First-principles data

Al on Hf's site next to Ta on Hf's site in HfZrO4 in Pc (polar orthorhombic phase, Hf and Zr in alternate (001) planes, charge -1, spin 1/2, about C1 symmetry, nucleus: Zr with 7 O at 2.08 to 2.29 Å, 3.39 Å from the atom with the most spin) was studied in r²SCAN on HSE06 geometries (remark: hardly checked against measurements for such a metal; the isotropic part is numerically unsure by about 3 MHz; the isotropic part lacks core polarization; in a test radical the isotropic part was over 25% off the all-electron value), where its ⁹¹Zr isotropic hyperfine coupling constant equals -3.76 MHz.
Within PBEsol on HSE06 geometries, the Ta_Zr-N_O complex in monoclinic O₂Zr (charge -1, spin 1/2, on the O site with 4 Zr at a mean 2.21 Å, about C1 symmetry, nucleus: Zr with 6 O at 2.08 to 2.29 Å and 1 N at 2.12 Å, 3.93 Å from the atom with the most spin) (remark: hardly checked against measurements for such a metal; the isotropic part is numerically unsure by about 3 MHz; the isotropic part lacks core polarization) is found to have a ⁹¹Zr isotropic hyperfine coupling constant of -0.41 MHz.